First-principles data

When the (11-20) surface of HfMoN2 (P-6m2) (7.3 Å film) is calculated with PBEsol, the N(E) within ~0.2 eV of E_F is 0.546 states/eV per atom.
When the antifluorite Mg₂Sn (111) surface (15.6 Å thin film) is calculated with PBEsol, the theoretical lowest direct bandgap is 0.918 eV. Measurements on bulk Mg2Sn (Fm-3m) find a smallest direct gap of 1.2 eV.
When BeZn2SSe2 (P3m1) is calculated with SevenNet-0 (machine-learned potential), the enthalpy of formation is -0.7 eV/atom.
We ran HSE06@PBE on MgHfTa2O8 (P2) and found that its theoretical largest energy gap near the Fermi level is 5.780 eV and its theoretical HOMO-LUMO gap is 5.780 eV.
We ran r2SCAN on an Al-for-Si substitution (site 2 of 7) in monoclinic ordered Si₃.₅Ge₀.₅C₃ (Cm) (Al doping level: 7.14%) and found that its a is 10.67 Å, its unit cell dimension b is 3.128 Å, its c lattice constant is 9.758 Å, its avg. dopant–NN distance (4 neighbors) is 2.022 Å and its volume change per atom is 0.979 %.
We ran GLLB-SC on a 2D slab of monoclinic FeC₂N₂Te₂ (C2/m) (2-layer) (remark: doubtful) and found that its m_h* (harmonic average over directions) is 0.927 m0.
When monoclinic ordered In₀.₅Ga₁.₅P₀.₅Sb₀.₅Bi (Cm) is calculated with PET-OMAD-S (machine-learned potential), the mean atomic volume is 29 Å³/atom.
We ran optB88-vdW on a neutral vacant Mo site (site 2 of 2) in trigonal SnMoS₂Se₂ (P3m1) (36-site supercell, all Δμ = 0 relative to the elemental phases) (remark: doubtful: it includes the strain energy of another functional's geometry) and found that its ΔE_f is 4.5 eV.
We ran r2SCAN+D3(BJ) on a 2D slab of 2H-SnS₂ (P-3m1) (3-layer) and found that its electron affinity is 5.2 eV. Measurements on SnS2 (P-3m1) find an electron affinity of 4.24 eV.
We ran r2SCAN+D3(BJ)-ATM on a Ba-for-Th substitution in tetragonal ThSbTe (P4/nmm) (1 out of 8) (remark: doubtful) and found that its N(E) within ~0.4 eV of E_F is 0.334 states/eV per atom.
When rhombohedral SrCa₂Ga₃Ge₃H₃ (R3) is calculated with PBEsol, the theoretical band-gap energy is 0.3 eV.
When Ba6N2BiSb (P-6m2) is calculated with PBEsol (remark: doubtful: it includes the strain energy of another functional's geometry), the mixing enthalpy with respect to P63/mmc Ba₃NSb and P63/mmc Ba₃NBi is 0.798 meV/atom.
When a neutral vacant Te site (next to 4 Bi and 2 Sb) in triclinic ordered BiSbS₀.₅Te₂.₅ (P-1) (30-atom supercell) is calculated with r2SCAN+D3(BJ), the theoretical HOMO-LUMO gap is 0.000 eV.
We ran PBE on Mn substituting for Zn in ZnSb2O4 (P42/mbc) (1 in 4) and found that its energy of substitution is 0.0 eV.
When hexagonal TiCoGe (P-62m) is calculated with MACE-MPA-0 (machine-learned potential), the enthalpy of formation is -0.6 eV/atom.
We ran r2SCAN on the orthorhombic Mg₃SSeTe (100) surface (Imm2) (4.3 Å thin film) (remark: doubtful: it includes the strain energy of another functional's geometry) and found that its γ_surf is 0.4 J/m2.
We ran AM05 on the tetragonal LaNi₂Ge₂ (100) surface (I4/mmm) (4.2 Å thin film) and found that its WF is 3.7 eV.
When a Zn-for-Al substitution (site 2 of 2) in orthorhombic Al₃BN₄ (Cmc2₁) (1 out of 18) is calculated with LDA, the total magnetization of the cell is 0.905 μ_B and the maximum spin magnetic moment on a single atom is 0.106 μ_B.
We ran r2SCAN on the orthorhombic Th₂CeO₆ (001) surface (Immm) (5.8 Å thin film) and found that its valence band maximum below the vacuum level is 4.2 eV.
We ran LDA on a N-for-O substitution (site 2 of 4) in monoclinic ordered Hf₀.₅Zr₀.₅O₂ (P2₁) (N doping level: 12.5%) and found that its total magnetization of the cell is 1 μ_B and its maximum spin magnetic moment on a single atom is 0.571 μ_B.
When a 2D slab of 1T-PtSe₂ (number of layers: 1) is calculated with LDA, the electron affinity is 4.6 eV.
We ran SevenNet-0 (machine-learned potential) on the trigonal TiTa₂ (0001) surface (P-3m1) (11.3 Å thin film) and found that its γ_surf is 2.6 J/m2.
When a neutral vacant Nb site in hexagonal NbWS₂Se₂ (P-6m2) (24-atom supercell) is calculated with PBEsol (remark: doubtful), the N(E) within ~0.4 eV of E_F is 0.238 states/eV per atom.
We ran PBE on a neutral vacant Pd site in rhombohedral FePd (R-3m) (Fe-rich case, periodic cell with 32 atoms) and found that its ΔE_f is 1.8 eV.